According to PBEsol, In$_2$PAs (I-42d) (+0.8% biaxial strain in the (100) plane) has a c-axis lattice parameter of 12.05 Å, a mass per unit volume of 5.168 g/cm³, a mean nearest-neighbor separation of 2.578 Å, a distance from phosphorus to the closest atom in its first coordination shell of 2.558 Å, a largest P–ligand distance in the first coordination shell of 2.559 Å and an out-of-plane strain normal to (100) of -0.887 %.
When NaBr (Fm-3m) is measured, the band gap is 7.5 eV (NaCl structure). According to GLLB-SC, rock-salt NaBr has a calculated E$_{gap}$ of 7.89 eV.
According to PBEsol, FeAu$_2$Ni (P4/mmm) (remark: not the ground state) has a mass per unit volume of 14.92 g/cm³, a mean nearest-neighbor separation of 2.675 Å, a length of lattice vector a of 3.975 Å, a c-axis lattice parameter of 3.582 Å and an average Au-site bond length (12 nearest neighbors) of 2.721 Å.
Experiment gives TaSe2 (P63/mmc) a density of 8.66 g/cm³ (2H) and a = 3.42 Å (2H). According to PBE+D3(BJ), TaSe2 (P63/mmc) has a mass per unit volume of 8.974 g/cm³, a mean nearest-neighbor separation of 2.594 Å, a length of lattice vector a of 3.425 Å, a c-axis lattice parameter of 12.34 Å and an average Se-site bond length (3 nearest neighbors) of 2.594 Å.